Calculated properties

- W(110) (clean surface), inhibitor layer of butanoic acid (bound by nPrCOOH → C4H7O* + O* + ½ H2), slab cell with a surface area of 1.48 nm²: RPBE//r²SCAN+rVV10 (remark: r2SCAN+rVV10 missed its lab check on layers' densities and losses; the first product reacted further) coverage-dependent reaction energy per added molecule (0 to 0.7 molecules per nm²) -2.34 eV, coverage-dependent reaction energy per added molecule (0.7 to 1.3 molecules per nm²) -2.44 eV, coverage-dependent reaction energy per added molecule (1.3 to 2 molecules per nm²) -2.21 eV, coverage-dependent reaction energy per added molecule (2 to 2.7 molecules per nm²) -2.11 eV, coverage-dependent reaction energy per added molecule (2.7 to 3.4 molecules per nm²) -0.69 eV, coverage-dependent reaction energy per added molecule (3.4 to 4 molecules per nm²) -0.81 eV
- adsorbate-free Mo(110) surface, ordered monolayer of the phosphonic acid C8H19O3P (R-PO(OH)2 → RPO3* + H2, R = octyl): r²SCAN+rVV10 on rev-vdW-DF2 geometries (remark: not checked against measurements; a small difference, which magnifies errors) reaction energy ΔEr per molecule inserted into the monolayer (from 3.58 to 4.09 molecules/nm², negative if downhill) -3.2 eV, reaction energy ΔEr per molecule inserted into the monolayer (from 4.09 to 4.77 molecules/nm², negative if downhill) -3.7 eV
- bare monoclinic HfO2(001), ordered monolayer of the thiol C12H26S (R-SH → RS* + H*, R = dodecyl, H* on a surface anion): BEEF-vdW on rev-vdW-DF2 geometries (remark: not checked against measurements; a small difference, which magnifies errors; at one density or more, includes a rearrangement of the surface) reaction energy ΔEr per molecule inserted into the monolayer (from 2.53 to 3.79 molecules/nm², negative if downhill) -1.3 eV
- bare Cu(111), inhibitor layer of ethanethiol (bound by EtSH → C2H5S* + ½ H2), 1.48 nm² cell: RPBE//r²SCAN+rVV10 (remark: r2SCAN+rVV10 missed its lab check on layers' densities and losses) coverage-dependent reaction energy per added molecule (0 to 0.7 molecules per nm²) -0.32 eV, coverage-dependent reaction energy per added molecule (0.7 to 1.3 molecules per nm²) -0.18 eV, coverage-dependent reaction energy per added molecule (1.3 to 2 molecules per nm²) -0.21 eV, coverage-dependent reaction energy per added molecule (2 to 2.7 molecules per nm²) -0.08 eV, coverage-dependent reaction energy per added molecule (2.7 to 3.4 molecules per nm²) -0.21 eV, coverage-dependent reaction energy per added molecule (3.4 to 4 molecules per nm²) -0.07 eV
- a-TiO₂ with a surface OH coverage of 4.1 per nm², inhibitor layer of aniline (bound by aniline + OH* → C6H6N* + H2O), slab cell with a surface area of 1.46 nm²: HSE06-D3(BJ)//r²SCAN+rVV10 (remark: r2SCAN+rVV10 missed its lab check on layers' densities and losses; one patch of a glass that a learned potential made; the full layer is unfavourable at 200 °C and 100 Pa) coverage-dependent reaction energy per added molecule (2 to 2.7 molecules per nm²) 0.41 eV, coverage-dependent reaction energy per added molecule (2.7 to 3.4 molecules per nm²) 0.50 eV
- methylated amorphous SiO2 (a model of SiOCH), with 2.8 Si-CH3 and 1.4 OH per nm², inhibitor layer of (dimethylamino)dimethyl(3,3,3-trifluoropropyl)silane (bound by SiMe2(C2H4CF3)(NMe2) + H* → SiC5H10F3* + C2H7N), 1.45 nm² cell: optB88-vdW//r²SCAN+rVV10 (remark: r2SCAN+rVV10 missed its lab check on layers' densities and losses; another form might fill its gaps; one patch of a glass that a learned potential made; the slab may have a lower form) coverage-dependent reaction energy per added molecule (0 to 0.7 molecules per nm²) -1.39 eV, coverage-dependent reaction energy per added molecule (0.7 to 1.4 molecules per nm²) 0.12 eV
- hydroxylated α-Al₂O₃(0001) (15.3 bridging OH/nm²), ordered monolayer of the silanetriol C11H26O3Si (O-H* + R-Si(OH)3 → O-Si(OH)2R* + H2O, R = undecyl): BEEF-vdW on rev-vdW-DF2 geometries (remark: not checked against measurements; the silanes aren't cross-linked; a small difference, which magnifies errors) reaction energy ΔEr per molecule inserted into the monolayer (from 3.41 to 5.11 molecules/nm², negative if downhill) 0.8 eV
- TiN(100) (clean surface), inhibitor layer of trimethoxy(phenyl)silane (bound by SiPh(OMe)3 → SiC8H11O2* + CH3O*), slab cell with a surface area of 1.78 nm²: r²SCAN+rVV10 (remark: this method missed its lab check on layers' densities and losses) coverage-dependent reaction energy per added molecule (0 to 0.6 molecules per nm²) -2.19 eV
- bare Ru(0001), inhibitor layer of butanoic acid (bound by nPrCOOH → C4H7O2* + ½ H2), 1.57 nm² cell: RPBE//r²SCAN+rVV10 (remark: r2SCAN+rVV10 missed its lab check on layers' densities and losses) coverage-dependent reaction energy per added molecule (4.4 to 5.1 molecules per nm²) 0.55 eV, coverage-dependent reaction energy per added molecule (5.1 to 5.7 molecules per nm²) 0.59 eV, coverage-dependent reaction energy per added molecule (5.7 to 6.3 molecules per nm²) 2.85 eV, coverage-dependent reaction energy per added molecule (6.3 to 7 molecules per nm²) 3.26 eV
- Co(0001) (clean surface), inhibitor layer of bis(dimethylamino)dimethylsilane (bound by SiMe2(NMe2)2 → SiC6H17N2* + ½ H2), slab cell with a surface area of 1.47 nm²: r²SCAN+rVV10 (remark: this method missed its lab check on layers' densities and losses; another form might fill its gaps) coverage-dependent reaction energy per added molecule (0 to 0.7 molecules per nm²) -1.20 eV, coverage-dependent reaction energy per added molecule (0.7 to 1.4 molecules per nm²) -0.60 eV
- a-Si₃N₄ with an areal density of 4.3 per nm² for NH₂ and 4.3 per nm² for NH, inhibitor layer of methanethiol (bound by MeSH + NH2* → CH3S* + NH3), slab cell with a surface area of 1.16 nm²: ωB97M-V//r²SCAN+rVV10 (remark: r2SCAN+rVV10 missed its lab check on layers' densities and losses; one patch of a glass that a learned potential made; the slab has a lower form; this layer may not form) coverage-dependent reaction energy per added molecule (0 to 0.9 molecules per nm²) -0.22 eV, coverage-dependent reaction energy per added molecule (0.9 to 1.7 molecules per nm²) -0.17 eV, coverage-dependent reaction energy per added molecule (1.7 to 2.6 molecules per nm²) -0.07 eV, coverage-dependent reaction energy per added molecule (2.6 to 3.4 molecules per nm²) 0.05 eV, coverage-dependent reaction energy per added molecule (3.4 to 4.3 molecules per nm²) 0.51 eV
- bare monoclinic WO3(001), ordered monolayer of the carboxylic acid C12H24O2 (R-COOH → RCOO* + H*, R = undecyl, H* on a surface anion): r²SCAN+rVV10 on rev-vdW-DF2 geometries (remark: not checked against measurements; a small difference, which magnifies errors; at one density or more, protons moved, so the layer isn't quite the equation's product) reaction energy ΔEr per molecule inserted into the monolayer (from 1.84 to 3.69 molecules/nm², negative if downhill) -2.4 eV
- ZrO₂(1̄11) (monoclinic, clean surface), ordered monolayer of the alcohol C12H26O (R-OH → RO* + H*, R = dodecyl, H* on a surface anion): r²SCAN+rVV10 on rev-vdW-DF2 geometries (remark: not checked against measurements; a small difference, which magnifies errors; at one density or more, protons moved, so the layer isn't quite the equation's product) reaction energy ΔEr per molecule inserted into the monolayer (from 2.25 to 4.51 molecules/nm², negative if downhill) -2.3 eV
- OH-covered Cu₂O(100) (5.6 bridging OH per nm²), a model for native Cu oxide, inhibitor layer of (dimethylamino)trimethylsilane (bound by SiMe3(NMe2) + H* → SiC3H9* + C2H7N), slab cell with a surface area of 1.43 nm²: r²SCAN+rVV10 (remark: this method missed its lab check on layers' densities and losses) coverage-dependent reaction energy per added molecule (0 to 0.7 molecules per nm²) -1.06 eV, coverage-dependent reaction energy per added molecule (0.7 to 1.4 molecules per nm²) -1.08 eV, coverage-dependent reaction energy per added molecule (1.4 to 2.1 molecules per nm²) -0.93 eV, coverage-dependent reaction energy per added molecule (2.1 to 2.8 molecules per nm²) -0.83 eV, coverage-dependent reaction energy per added molecule (2.8 to 3.5 molecules per nm²) 0.81 eV